Compound  System  Functional  Remark  Result
amorphous InZnO_x (In/Zn = 1/3)  In atom (with a share of the trapped electrons; neighbours O at 2.12, 2.17, 2.25 and 2.30 Å; nearest metal In at 2.85 Å; 4.11 Å from the defect) at interstitial H (charge -1; as a hydroxyl; nearest metals Zn at 2.5 Å, In at 2.5 Å, Zn at 2.6 Å, In at 2.7 Å and Zn at 2.7 Å)  r2SCAN meta-GGA  not checked against measurements; a learned potential made the glass; it may ionize in a larger cell; metals trap two of the electrons, and in HSE06 such forms are almost never as stable as charge +1; without the cell's charged background, about 0.2 eV higher per unit of positive charge; with the core hole its sign may differ  initial-state In 1s core-level binding energy shift relative to the In average in the defect-free film 0.04 eV; initial-state chemical shift of the In 1s XPS binding energy from the same atom's defect-free value -0.02 eV
cubic diamond (carbon)  Mg_C–O_C center, charge -1, spin 1/2, about Cs symmetry, nucleus: O with 2 C at 1.42 Å and 1 Mg at 1.75 Å, part of the defect, 2.06 Å from the atom with the most spin  r2SCAN on HSE06 geometries  in a test radical the isotropic part was over 25% off the all-electron value  Fermi contact hyperfine coupling a_iso of ¹⁷O -196 MHz; anisotropic part b of the ¹⁷O hyperfine interaction (A∥ = a_iso + 2b) -12.6 MHz
hydroxylated monoclinic HfO2(-111), with 2.3 terminal OH and 2.3 bridging OH per nm²  reaction O-H* + O-WF5* → (O)2WF4* + HF (later ligand exchange; following O-H* + WF6 → O-WF5* + HF; the grafted W is bonded to two O of the surface), 1.31 nm² cell  RPBE//r2SCAN+rVV10  r2SCAN+rVV10 missed its lab check on barriers  activation energy 1.22 eV; Ea,rev (from adsorbed products) 0.16 eV; maximum rise in energy from any state to a later one on the full reaction and desorption profile 1.35 eV
β-Si₃N₄(0001) with surface densities of 6.0 nm⁻² for NH₂ and 6.0 nm⁻² for NH  band of the antisymmetric N-H stretch of weakly hydrogen-bonded NH2 bonded to Si (the higher in wavenumber of 2 such; one mode per cell) at the reacting site after the step N-H* + HfI4 → N-HfI3* + HI, lateral cell size 1.5 nm²  DFT (PBEsol)  the product may have lower forms  mean bond distance of the stretching bonds 1.020 Å